First-principles data

We ran ωB97M-V/SMD//B3LYP-D4 with 12 explicit outer waters plus a DLPNO-CCSD(T) correction found without them on [Cd(H₂O)₇]²⁺ + C₃H₄N₂ = [Cd(C₃H₄N₂)(H₂O)₅]²⁺ + 2 H₂O (aqueous) (ligand, in any protonation state: imidazole) (remark: the same calculation in ωB97M-V/SMD missed its lab check; the method's mean absolute error on like measurements is 2.3 log units) and found that its log₁₀ K_bind (25 °C) is 5.5. We ran LC-ωPBE-D3(BJ)/SMD//B3LYP-D4 with no outer waters on CH₂N₅⁻ binding to [Co(H₂O)₆]³⁺ in water (giving [Co(CH₂N₅)(H₂O)₅]²⁺ + H₂O) (ligand, in any protonation state: 5-aminotetrazolate) (remark: the same calculation in ωB97M-V/SMD missed its lab check; the method's mean absolute error on like measurements is 8.8 log units; a ligand is largely a radical, so the oxidation state is only formal) and found that its log₁₀ K_bind (25 °C) is 26.8. We ran r2SCAN-D4/SMD//B3LYP-D4 with 12 explicit outer waters on the reaction [Ni(H₂O)₆]²⁺ + H₂PO₂⁻ ⇌ [Ni(H₂PO₂)(H₂O)₅]⁺ + H₂O in aqueous solution (ligand, in any protonation state: hypophosphite) (remark: the same calculation in ωB97M-V/SMD missed its lab check; the method's mean absolute error on like measurements is 1.9 log units) and found that its log₁₀ K_bind (25 °C) is 2.9. When the complex formation equilibrium NH₂OH + [Cu(NH₂OH)(H₂O)₅]²⁺ ⇌ [Cu(NH₂OH)₂(H₂O)₄]²⁺ + H₂O in aqueous medium (ligand, in any protonation state: hydroxylamine) is calculated with PBE0-D3(BJ)/SMD//B3LYP-D4 with 12 explicit outer waters (remark: the same calculation in ωB97M-V/SMD missed its lab check; the method's mean absolute error on like measurements is 2.2 log units), the log₁₀ K_bind (25 °C) is 3.7.